Crystal  Space group  Case  lab value  Method  Remark  E_f [eV/atom]
V₂Mn  P-3m1, #164  -  -  SevenNet-l3i5 (machine-learned potential)  -  -0.14
ordered Al₀.₂₅Ga₀.₇₅Te₀.₅Se₀.₂₅S₀.₂₅  -  2D form  -  PET-OMAD-S+D3(BJ) (machine-learned potential)  -  -0.33
La₅Y₃O₈H₈  P-4m2, #115  -  -  r2SCAN+rVV10  doubtful: it includes the strain energy of another functional's geometry  -2.49
YZrPt₂  Amm2, #38  -  -  GGA-PBEsol  -  -1.12
PtS₂ (platinum disulfide)  P-3m1, #164  -  formation enthalpy = -26.64 kcal/mol (298 K)  PET-OMAD-S (machine-learned potential)  doubtful: it includes the strain energy of another functional's geometry  -0.43
ordered In₀.₈Ga₀.₂Sb₀.₄P₀.₆  Cm, #8  -  -  GGA-PBEsol  -  -0.13
ordered Hf₀.₅Ti₀.₅Si  P2₁/m, #11  -  -  PET-OMAD-S (machine-learned potential)  -  -0.86
Cu2NF  P-4m2  -  -  PBEsol+D3(BJ)  doubtful: it includes the strain energy of another functional's geometry  -0.06